crystal; symmetry; system; theory; remark; result
BiBr3CdCl3Rb; P1; -; PET-OMAD-S (machine-learned potential); without LO-TO splitting; maximum zone-center phonon frequency (no LO-TO splitting) 223 1/cm
F4In3K; Pm; -; PET-MAD-S 1.6 (machine-learned potential); -; ω_max(Γ) of the simulation cell 256.7 1/cm
CdRh5; P4/mmm; +1.2% [110] uniaxial strain; HSEsol; -; volume per atom 14.1 Å3/atom
SSe5Zr3; P3m1; -; r²SCAN+D3(BJ); -; minimum optical phonon frequency ω_min at the Γ point (imaginary modes negative) 21.33 1/cm
Li2W3; I4/mmm; -; HISS; -; volume per atom 15.4 Å3/atom
Au3Ba2Ge; Pmm2; -; DFT (r2SCAN); -; B_0 51 GPa
TiVS4; P2/m; -; rVV10; -; calculated E_g 0.00 eV
InGa2B2Bi5; R3m; -; hybrid DFT (HSE06); -; formation energy from the elements 0.46 eV per atom
Co2Ir2Sb4TeSe3; P1; -; vdW-DF; doubtful: it includes the strain energy of another functional's geometry; formation energy from the elements -0.07 eV per atom
Br4Cl2Rb2Zr; C2/m; -; DFT (LDA); doubtful: it includes the strain energy of another functional's geometry; formation energy from the elements -1.99 eV per atom
MgHg2ZnSe4; R3m; -; DFT (PBEsol); -; formation energy from the elements -0.55 eV per atom
AsGe5W3; C2; -; PET-MAD-S 1.6 (machine-learned potential); -; minimum optical phonon frequency ω_min at the Γ point (imaginary modes negative) 97.24 1/cm
CuSnY; P63mc; -; DFT (r2SCAN); -; N(E) within ~0.2 eV of E_F 0.133 states/eV per atom
ordered Si0.5Ge0.5; P-3m1; under biaxial strain of -1.5% in the (0001) plane; hybrid DFT (HSE06); -; out-of-plane strain ε_⊥ for the (0001) orientation 0.460 %
Mg2Zn3SSe4; R3m; -; DFT (PBEsol); -; "harmonic average of the effective mass of holes over crystal directions 0.355 mₑ; G_Hill 21.27 GPa; polycrystalline Young's modulus (Hill) 56.92 GPa; second-order elastic constant C11 93.48 GPa; second-order elastic constant C12 41.93 GPa"
KSrCO3F; P-6m2; -2% biaxial strain in the (0001) plane; SevenNet-0 (machine-learned potential); -; "elastic strain energy 4.539 meV atom⁻¹; average in-plane stress (σ_xx + σ_yy)/2 (tensile > 0) -2.294 GPa"
W2Rh2CuAl3; P4mm; -; HSE12s+SOC; -; calculated E_g 0.00 eV
RuNi2Cu; P-6m2; -; MACE-MPA-0 (machine-learned potential); without LO-TO splitting; maximum zone-center phonon frequency (no LO-TO splitting) 239 1/cm
rocksalt BaO; -; under biaxial strain of +1% in the (001) plane; rigid-ion Morse (force field); -; "elastic strain energy 1.877 meV atom⁻¹; average in-plane stress (σ_xx + σ_yy)/2 (tensile > 0) 1.405 GPa"
O5Sr2Y2; C2/m; -; hybrid DFT (HSE06); -; minimum optical phonon frequency ω_min at the Γ point (imaginary modes negative) 104.8 1/cm
Al2Bi3Ga3P2; R3m; -; OFR2; -; N(E) within ~0.2 eV of E_F 0.081 states/eV per atom
ordered WSe1.25Te0.75; P3m1; ε = +3% along [1-100], all other strain components zero; hybrid DFT (HSE06); -; calculated lowest direct bandgap 0.631 eV
ordered YOCl0.5I0.5; P4mm; -; DFT (PBEsol); -; formation energy from the elements -3.04 eV per atom
Al2Ga3InP6; P3m1; -; rSCAN; -; formation energy from the elements -0.55 eV per atom